{"compound": "HfZrO4", "space_group": "Pc", "system": "scandium–tungsten defect pair (Sc_Hf–W_Hf), polar orthorhombic phase, Hf and Zr in alternate (001) planes, charge +1, atom: O with 1 W at 1.81 Å, 1 Zr at 2.36 Å and 1 Sc at 2.38 Å, 1.8 Å from the defect", "method": "r²SCAN", "Bader charge of O (ground state) [e]": -1.11, "change in the Bader charge of O (from the perfect crystal) [e]": 0.21}
{"compound": "anatase TiO2", "space_group": "I4_1/amd", "system": "bismuth at the titanium position (Bi_Ti), charge -1", "method": "r²SCAN", "Bader charge of O (mean over 4 atoms 2.2 Å from the defect's centre) [e]": -1.16, "Bader charge of O (mean over 2 atoms 2.3 Å from the defect's centre) [e]": -1.17, "Bader charge of Ti (mean over 4 atoms 3.2 Å from the defect's centre) [e]": 2.31, "Bader charge of Ti (mean over 4 atoms 3.9 Å from the defect's centre) [e]": 2.31, "Bader charge of O (one atom 3.9 Å from the defect's centre) [e]": -1.17, "Bader charge of O (mean over 2 atoms 4.4 Å from the defect's centre) [e]": -1.15}